monoclinic Li₂Ti₃VN₆ (C2/m); PBEsol; net spin moment 0.0 μB per atom
trigonal Mg₃Be₂SiON₄ (P3m1); r2SCAN; net spin moment 0.0 μB per atom
monoclinic NiTiGeO₅ (Cc); r2SCAN+U; net spin moment 0.0 μB per atom
orthorhombic CsFeO₂ (Cmce); r2SCAN+U; net spin moment 0.0 μB per atom
tetragonal La₃Nb₂Ge₂ (I4/mmm); r2SCAN (remark: the magnetic order is undecided); net spin moment 0.0 μB per atom
cubic TiPdSb (F4̄3m); r2SCAN (remark: the magnetic order is undecided); net spin moment 0.0 μB per atom
orthorhombic Y₄B₃ (Cmcm); r2SCAN (remark: the magnetic order is undecided); net spin moment 0.0 μB per atom
Ni2CrSe3 (Pmmn); r2SCAN+rVV10; net spin moment 0.0 μB per atom
tetragonal LiMnSe₂ (I4₁/amd); r2SCAN; net spin moment 1.0 μB per atom
tetragonal Sc₃O₄ (I4/mmm); r2SCAN; net spin moment 0.0 μB per atom
cubic Pd₉Te₈ (Fm3̄m); r2SCAN; net spin moment 0.0 μB per atom
monoclinic FeNi₂Ge₂ (Cm); r2SCAN (remark: the magnetic order is undecided); net spin moment 0.4 μB per atom
Sr4O2(SO4)S (P21); r2SCAN; net spin moment 0.0 μB per atom
Sr4GaTi2RuO12 (C2/m); r2SCAN+U; net spin moment 0.0 μB per atom
rhombohedral Sr₄CuO₅ (R3̄m); r2SCAN (remark: the magnetic order is undecided); net spin moment 0.0 μB per atom
Cs12P4O3Se5S8 (P1); r2SCAN; net spin moment 0.0 μB per atom